Cu2SiSe3 in Cm, Imm2 order; HSE06; calculated electronic band gap: 0.59 eV
Sr3IrO6 in Fm-3m; r²SCAN; largest local magnetic moment (spin contribution): 1.690 μ_B
Hf2Zr2NbN5 in R-3m, No. 166; TM (remark: doubtful); D(E) averaged from about 0.2 eV below to about 0.2 eV above EF: 0.376 states/eV per atom
Hg2Pb3SnS6 in P3m1, No. 156; HSE06; calculated Eg^dir: 0.816 eV
Co2Pd2Ni3 in Cm, No. 8; MACE-MPA-0 (machine-learned potential); incompressibility: 191 GPa
BeZnSeTe in R3m, No. 160; PBEsol0; calculated electronic band gap: 3.13 eV
SrNiPdGe in P-6m2, No. 187; BEEF-vdW (remark: doubtful: it includes the strain energy of another functional's geometry); formation energy from the elements: -0.49 eV/atom
Ga6PAs5 in C2, No. 5, +3% axial strain in the [100] direction; r²SCAN; CBM effective mass: 0.06 m0
RaCr2Bi2 in I4/mmm, No. 139, at a pressure of 0.5 GPa; TM; D(E) averaged from about 0.2 eV below to about 0.2 eV above EF: 0.569 states/eV per atom; largest local magnetic moment (spin contribution): 3.725 μ_B
SnTiSe4 in P-42c, No. 112, in the SnGeSe4 lattice; r²SCAN; calculated electronic band gap: 0.00 eV
Pt3Te2 in R32, No. 155; PET-OMat-S (machine-learned potential); modulus of rigidity (Hill average): 31.69 GPa; polycrystalline Young's modulus (Hill): 86.65 GPa; c11: 156.6 GPa; c12: 94.28 GPa; c13: 77.24 GPa; c33: 167.1 GPa
Ni3AuSn2 in P6/mmm, P6/mmm order with 67% unlike pairs; rSCAN; D(E) averaged from about 0.4 eV below to about 0.4 eV above EF: 0.654 states/eV per atom
Y4RuNi3 in I4/mmm, No. 139; r2SCAN+SOC; calculated electronic band gap: 0.00 eV
MnTiCl6 in R-3, No. 148, under +3.38% shear between [11-20] and [0001]; MACE-MPA-0 (machine-learned potential); energy relative to the unstrained structure: 1.589 meV atom⁻¹; shear stress component: 0.625 GPa
CsMg3CdBi3 in Pmm2, No. 25; r²SCAN; incompressibility: 22 GPa
GaAl5P4As2 in Cm, No. 8, +1% (001) biaxial strain; r2SCAN+rVV10; calculated electronic band gap: 1.86 eV